Simulation summary

Crystal; Space group; Case; Functional; Remark; Result
LaPdIn2; Cmcm; (001) surface plane, 11.2 Å film; r2SCAN+D3(BJ)+SOC; doubtful: it includes the strain energy of another functional's geometry; surface formation energy 1.31 J/m2
Sn4AsTe2S; P2/m; neutral S-on-Te antisite (site 1 of 2), 32-atom cell, from the pure elements; PET-OMAD-S (machine-learned potential); -; E_form -0.15 eV
Ba2ScO4; I4/mmm; (001) surface, 6.6 Å film; DFT (r2SCAN); -; surface formation energy 0.55 J/m2
Zr3Ti3Ge2P; P-62m; -; LAK; doubtful: it includes the strain energy of another functional's geometry; formation enthalpy -0.94 eV per atom
Mo3Al8; C2/m; -; hybrid DFT (HSE06); doubtful: it includes the strain energy of another functional's geometry; formation enthalpy -0.40 eV per atom
HfSnSe2Te2; C2/m; (010) surface, 7.7 Å film; hybrid DFT (HSE06); -; computed band gap 0.28 eV
InAlS2; Pnma; -; hybrid DFT (HSE06); doubtful: it includes the strain energy of another functional's geometry; formation enthalpy -0.82 eV per atom
In6Al2Sb5PAs2; Imm2; -; DFT (r2SCAN); -; "density ρ 5.178 g/cm3; ⟨dNN⟩ 2.626 angstrom; lattice constant a 8.836 angstrom; lattice parameter b 8.873 angstrom; lattice constant c 12.54 angstrom; mean nearest-neighbour (NN) distance of phosphorus for a coordination number of 4 2.575 angstrom"
MgTi2Pt2; P4/mbm; -; hybrid DFT (HSE06); doubtful: it includes the strain energy of another functional's geometry; formation enthalpy -0.88 eV per atom
vanadium diboride (VB2); -; (10-11) film, about 8 Å thick; DFT (r2SCAN); -; N(E) within ~0.2 eV of EF 0.333 states/eV per atom
Ti5AlPb2; I4/mcm; (101) surface plane, 9.3 Å film; DFT-PBEsol; -; workfunction 3.93 eV
Ni2CuS6; C2/m; -; HSE06+D3(BJ); -; formation enthalpy -0.33 eV per atom
CdZn7Te8; P3m1; neutral missing tellurium atom (VTe) (site 8 of 8), 48-atom cell, from the pure elements; DFT (r2SCAN); -; E_form 3.38 eV
HfCo4Ag; F-43m; neutral silver-on-hafnium antisite defect (AgHf), 24-atom cell, from the pure elements; DFT (r2SCAN); -; E_form 2.06 eV
Ti2ZnN MAX phase; -; tantalum on the titanium site (TaTi), 1 in 16; hybrid DFT (HSE06); -; N(E) within ~0.4 eV of EF 0.364 states/eV per atom
Cs2RbCrF6; Fm-3m; -; vdW-DF; -; net magnetization 0.30 μB/atom
SrAuSbTe3; P21/m; (010) surface plane, 6.6 Å film; HSE12; -; electron affinity (EA) 3.53 eV
V3Mo8; C2/m; (100) surface plane, 4.7 Å film; DFT (r2SCAN); -; surface formation energy 3.22 J/m2
Sc4AsSb2Bi; P2/m; neutral bismuth-on-scandium antisite defect (BiSc) (next to 1 As, 2 Bi and 3 Sb), 32-atom cell, from the pure elements; hybrid DFT (HSE06); doubtful: it includes the strain energy of another functional's geometry; E_form 3.58 eV
Ti2Co3Cu3; Fmmm; -; DFT (r2SCAN); -; mean nearest-neighbour (NN) distance of cobalt for a coordination number of 12 2.555 angstrom
ZrTi2Nb2N5; I4mm; (110) surface plane, 6.5 Å film; r2SCAN+D3(BJ); doubtful; N(E) within ~0.2 eV of EF 0.427 states/eV per atom
Sr2Pt4Zn3Al; P-4m2; neutral zinc-on-platinum antisite defect (ZnPt) (site 1 of 3), 40-atom cell, from the pure elements; DFT-PBEsol; -; E_form 1.17 eV
In2SeS4; I4/m; -; PET-OMat-S (machine-learned potential); -; volume 26.2 Å^3/atom
K3LaF6; C2/m; (010) surface plane, 10.0 Å film; DFT (r2SCAN); -; electron affinity (EA) 1.55 eV
BaPt2GeBi; P21/m; (100) surface, 4.8 Å film; DFT-PBEsol; -; workfunction 3.16 eV
Cu3Au-type ScIr3; -; hafnium on the scandium site (HfSc), 1 in 8; DFT-PBEsol; -; substitution energy E_sub -0.66 eV
Hf6C5; R-3m; neutral missing hafnium atom (VHf) (site 2 of 3), 33-atom cell, C-rich; GAM; doubtful: it includes the strain energy of another functional's geometry; E_form 2.80 eV
Ti3Ge; Cmcm; (010) surface plane, 9.1 Å film; MACE-MPA-0 (machine-learned potential); -; surface formation energy 1.63 J/m2
Ag2InGa2Sn3; C222; -; DFT (r2SCAN); doubtful: the cell and its end members may not have kept one structure; mixing energy relative to Ag2In3Sn3 and Ag2Ga3Sn3 in the C222 structure -1.772 meV per atom
CaCu2Zn2; I4/mmm; silver on the zinc site (AgZn), 1 in 10; hybrid DFT (HSE06); -; N(E) within ~0.4 eV of EF 0.365 states/eV per atom
Mo2S3Te; Pmc21; sheet, 2 layers; rVV10; -; energy of cleavage 0.53 J/m2
Lu2TiO5; Cmcm; (001) surface plane, 5.1 Å film; DFT (r2SCAN); -; computed Eg (direct) 3.456 eV